[PBEsol] Mn3HgS3Se in Pm (remark: doubtful): enthalpy of formation = -0.30 eV atom⁻¹
[PBEsol] Cs2SrV4O12 in P4/mmm: enthalpy of formation = -2.56 eV atom⁻¹
[PET-OMAD-S (machine-learned potential)] Cd5ZnS5Se in P2, monoclinic: enthalpy of formation = -0.65 eV atom⁻¹
[PBE] LiDy3Cr2Co intermetallic in Cmcm, orthorhombic: enthalpy of formation = 0.24 eV atom⁻¹
[r2SCAN] Ba2LaTaO6 (barium lanthanum tantalum oxide) in P4/mmm, tetragonal (remark: doubtful: it includes the strain energy of another functional's geometry): enthalpy of formation = -3.12 eV atom⁻¹
[MACE-MPA-0 (machine-learned potential)] NbSSe in P-6m2 (remark: doubtful: it includes the strain energy of another functional's geometry): enthalpy of formation = -0.92 eV atom⁻¹
[PET-OMat-S (machine-learned potential)] NaAgCl2 (sodium silver chloride) in R-3m, rhombohedral: enthalpy of formation = -1.26 eV atom⁻¹
[PBE] Mn2PI in R-3m, rhombohedral: enthalpy of formation = -0.23 eV atom⁻¹
[PBEsol] MoSn3S7Te in R3m, rhombohedral (remark: doubtful: it includes the strain energy of another functional's geometry): enthalpy of formation = -0.38 eV atom⁻¹
[PBE] Sn2CSi in Pmm2, orthorhombic: enthalpy of formation = 0.47 eV atom⁻¹
[r2SCAN] Pd3Nb2Te8 (palladium niobium telluride) in Pbam, orthorhombic: enthalpy of formation = -0.49 eV atom⁻¹
[PBEsol] LiPd4HgAl2 intermetallic in R-3m, rhombohedral: enthalpy of formation = -0.65 eV atom⁻¹
[PET-MAD-S 1.6 (machine-learned potential)] KNbCl6 (potassium niobium chloride) in P21, monoclinic (remark: doubtful: it includes the strain energy of another functional's geometry): enthalpy of formation = -1.74 eV atom⁻¹
[PBE] RuAg2 intermetallic in Fm-3m, cubic: enthalpy of formation = 1.05 eV atom⁻¹
[PBE] LaMn4Cu intermetallic in Amm2, orthorhombic: enthalpy of formation = 0.30 eV atom⁻¹
[PET-MAD-S 1.6 (machine-learned potential)] Ba2Hf2P3Br3 in P-6m2: enthalpy of formation = -1.44 eV atom⁻¹
[PBE] CoZnSi2As2 in R3m (remark: doubtful: it includes the strain energy of another functional's geometry): enthalpy of formation = 0.15 eV atom⁻¹
[rVV10] ordered Ta0.5Nb0.5N in Imm2, orthorhombic: enthalpy of formation = -1.16 eV atom⁻¹
[LDA] SiGeF8 in C2/m (remark: doubtful: it relaxed to a cell whose proportions differ from the given one's by over 8%): enthalpy of formation = -2.88 eV atom⁻¹
[PBEsol+D3(BJ)] Sn2PNCl2, 2D sheet (remark: doubtful: it includes the strain energy of another functional's geometry): enthalpy of formation = -0.20 eV atom⁻¹
[PBE] Na2SrTa2Te7 (sodium strontium tantalum telluride) in I4/mmm, tetragonal: enthalpy of formation = -0.43 eV atom⁻¹
[PBE] MgCo6As3P in P-6m2: enthalpy of formation = -0.40 eV atom⁻¹
[PBE+D3(BJ)] AuGaSeTe in P3m1, trigonal: enthalpy of formation = -0.02 eV atom⁻¹
[revPBE] LiAlNi4Se8 (lithium aluminum nickel selenide) in F-43m, cubic: enthalpy of formation = -0.34 eV atom⁻¹
[MACE-MPA-0 (machine-learned potential)] AgBiO2 (silver bismuth oxide) in P4mm, tetragonal (remark: doubtful: it includes the strain energy of another functional's geometry): enthalpy of formation = -0.70 eV atom⁻¹
[PET-OMat-S (machine-learned potential)] SiC in Cm, monoclinic: enthalpy of formation = 0.01 eV atom⁻¹; vs experiment: SiC (3C, F-43m): formation enthalpy -62.7 kJ/mol (298 K)
[LDA] TiSi5C6 in P3m1: enthalpy of formation = -0.21 eV atom⁻¹
[LDA] BN in F-43m: enthalpy of formation = -1.57 eV atom⁻¹; vs experiment: formation enthalpy -266.8 kJ/mol (cubic (c-BN), 298 K, fluorine combustion calorimetry)
[r2SCAN] MnFe3 intermetallic in P-6m2, hexagonal: enthalpy of formation = 0.59 eV atom⁻¹
[PBEsol] Hf3PtSi4 (hafnium platinum silicide) in Pm, monoclinic: enthalpy of formation = -0.68 eV atom⁻¹
[r2SCAN] CuCr2O3 (copper chromium oxide) in C2/m, monoclinic (remark: doubtful: it includes the strain energy of another functional's geometry): enthalpy of formation = -1.56 eV atom⁻¹
[PBEsol] RuNiAl4 in R-3m: enthalpy of formation = -0.34 eV atom⁻¹